DFT results

crystal; symmetry; case; functional; remark; surface energy σ [J/m^2]; measured
zinc-blende cadmium(II) selenide; No. 216; (110) surface, 4.4 Å film; MACE-MPA-0+D3(BJ) (machine-learned potential); -; 0.39; -
tetragonal Pb4SnS5; No. 139; (100) surface, 4.2 Å film; PET-OMAD-S (machine-learned potential); -; 0.25; -
zircon (ZrSiO4); -; (100) surface, 9.9 Å film; PBE; doubtful: it includes the strain energy of another functional's geometry; 0.83; -
ZnAsS; Pnma; (010) surface, 3.7 Å film; LDA; doubtful: it includes the strain energy of another functional's geometry; 0.46; -
hexagonal LuAl3; No. 194; (10-10) surface, 10.5 Å film; PBEsol; -; 1.32; -
rhombohedral nickel monogermanide (NiGe); No. 166; (11-20) surface, 8.4 Å film; LDA; -; 1.02; -
tetragonal NaScHgCd; No. 99; (110) surface, 4.9 Å film; revPBE; doubtful: it includes the strain energy of another functional's geometry; 0.73; -
cubic gallium monophosphide; -; (110) surface, 17.3 Å film; PBE+D3(BJ); -; 1.02; surface energy 0.94 J/m² ((110) face, fracture energy, fracture experiments)
wurtzite gallium(III) antimonide; No. 186; (11-20) surface, 4.3 Å film; PBEsol; -; 0.44; -
γ-titanium monoaluminide; -; (110) surface, 12.0 Å film; LDA (VWN); doubtful: it includes the strain energy of another functional's geometry; 1.92; -
cubic chromium monosilicide (CrSi); No. 198; (001) surface, 9.2 Å film; LDA; doubtful: it includes the strain energy of another functional's geometry; 2.60; -
orthorhombic Sc3RuC4; No. 71; (100) surface, 8.2 Å film; MACE-MPA-0 (machine-learned potential); -; 1.76; -
RuNiSi2; P21; (001) surface, 9.1 Å film; PW91; doubtful: it includes the strain energy of another functional's geometry; 1.71; -
AgCuAl2; Pmmm; (110) surface, 8.2 Å film; PBEsol; -; 1.07; -
monoclinic ordered Sb2Se1.5Te1.5; No. 12; (010) surface, 6.2 Å film; PBE; doubtful: it includes the strain energy of another functional's geometry; 0.43; -
monoclinic SrZn2N2; No. 10; (110) surface, 5.1 Å film; PET-OMat-S (machine-learned potential); -; 0.11; -
BaCu2As2; I4/mmm; (100) surface, 10.5 Å film; LDA; doubtful: it includes the strain energy of another functional's geometry; 0.98; -
orthorhombic nickel monosilicide (NiSi); No. 59; (010) surface, 4.9 Å film; BLYP; -; 1.05; -
rhombohedral PdNi; No. 166; (10-10) surface, 4.6 Å film; CHGNet 0.3.0 (machine-learned potential); -; 1.33; -
trigonal ScInAl2O6; No. 164; (10-10) surface, 11.2 Å film; LDA; doubtful: it includes the strain energy of another functional's geometry; 1.34; -
orthorhombic W3Ge2Si4; No. 42; (010) surface, 13.9 Å film; rev-vdW-DF2; doubtful: it includes the strain energy of another functional's geometry; 2.19; -
trigonal Ga2CO; No. 156; (11-20) surface, 10.0 Å film; BLYP; doubtful: it includes the strain energy of another functional's geometry; 0.94; -
monoclinic W2MoSi6; No. 12; (110) surface, 8.5 Å film; SevenNet-l3i5 (machine-learned potential); -; 1.93; -
monoclinic Au5Ag; No. 12; (100) surface, 21.5 Å film; MACE-MPA-0 (machine-learned potential); -; 0.62; -
AuAg2; P-3m1; (10-11) surface, 9.6 Å film; revPBE; doubtful: it includes the strain energy of another functional's geometry; 0.59; -
rhombohedral ordered CdS0.5Se0.5; No. 160; (11-20) surface, 4.3 Å film; PET-MAD-S 1.6 (machine-learned potential); -; 0.34; -
trigonal MgCdZn2O4; No. 156; (11-20) surface, 8.4 Å film; PBEsol+D3(BJ); doubtful: it includes the strain energy of another functional's geometry; 1.36; -
karrooite (magnesium dititanate); No. 63; (001) surface, 10.0 Å film; PBE; doubtful: it includes the strain energy of another functional's geometry; 1.04; -
LaTaO4; P2/c; (010) surface, 17.0 Å film; PBEsol; -; 0.65; -
monoclinic dicopper tin trisulfide; -; (010) surface, 17.1 Å film; SCAN; doubtful: it includes the strain energy of another functional's geometry; 0.52; -
NiVTe4; P21/m; (010) surface, 7.2 Å film; PET-OMat-S (machine-learned potential); -; 0.41; -
tetragonal TaTiRu2; No. 123; (110) surface, 4.4 Å film; PBE; -; 2.18; -